Calculated properties

| Compound | Symmetry | Method | Remark | Formation energy [eV per atom] | measured |
|---|---|---|---|---|---|
| SrLi<sub>2</sub>GeS<sub>2</sub>Se<sub>2</sub> | C2 | PBEsol | - | -1.21 | - |
| B<sub>6</sub>As<sub>5</sub>N | P31m | PBEsol | - | -0.04 | - |
| LuRhH<sub>6</sub> | R-3m | rSCAN | doubtful: it includes the strain energy of another functional's geometry | -0.40 | - |
| ordered Al<sub>0.25</sub>In<sub>0.75</sub>Sb | P-43m | r²SCAN | - | -0.24 | - |
| HgIn<sub>2</sub>TeSe<sub>3</sub> | Cm | AM05 | - | -0.40 | - |
| CaMgC<sub>4</sub> | Cmmm | LDA | doubtful: it includes the strain energy of another functional's geometry | 0.34 | - |
| MnVCo6Al4 | I4/mmm | PET-OMat-S (machine-learned potential) | - | -0.45 | - |
| InNbO<sub>4</sub> (indium niobate) | C2/m | LDA | doubtful: it includes the strain energy of another functional's geometry | -2.48 | - |
| ScAsO<sub>4</sub> (scandium arsenate) | I4<sub>1</sub>/a | HSE06 | - | -2.36 | - |
| NiPtTe<sub>10</sub> | C2/m | SOGGA | - | -0.15 | - |
| Bi2P2Te4I3Br | Cm | HSE06+D3(BJ) | - | -0.30 | - |
| Ni<sub>2</sub>Cu<sub>3</sub>Al<sub>2</sub> | C2/m | BEEF-vdW | - | -0.31 | - |
| ZnSiP2 | Pna21 | optB88-vdW | doubtful: it includes the strain energy of another functional's geometry | -0.27 | ZnSiP2 (I-42d): formation enthalpy -123.9 kJ/mol |
| ZrGaInAl | Pmmm | PBEsol | - | -0.37 | - |
| Co3RuGeSi3 | R3 | optB86b-vdW | doubtful: it includes the strain energy of another functional's geometry | -0.47 | - |
| K<sub>2</sub>MgTiTe<sub>4</sub> | I-42m | WC | - | -0.83 | - |